Simulation summary

ωB97M-V//ωB97X-D3(BJ) predicts that gaseous Al(EtCp)Me (name: (ethylcyclopentadienyl)(methyl)aluminium) has an Al 3s component of the MO emptied upon vertical ionization of 40 %, an Al 3p component of the MO emptied upon vertical ionization of 27 %, a C 2p component of the MO emptied upon vertical ionization of 22 %, a C 2s component of the MO emptied upon vertical ionization of 4 %, a proportion of the orbital vacated on vertical ionisation lying outside the occupied shells of the free atoms of 5 % and a r_rms of the orbital vacated on vertical ionisation of 2.0 Å.
ωB97M-V//ωB97X-D3(BJ) gives gaseous AlFBr (name: bromofluoroaluminium) an Al 3s component of the MO emptied upon vertical ionization of 51 %, a Br 4p component of the MO emptied upon vertical ionization of 19 %, an Al 3p component of the MO emptied upon vertical ionization of 18 %, a F 2p component of the MO emptied upon vertical ionization of 6 %, a proportion of the orbital vacated on vertical ionisation lying outside the occupied shells of the free atoms of 6 % and a r_rms of the orbital vacated on vertical ionisation of 1.8 Å.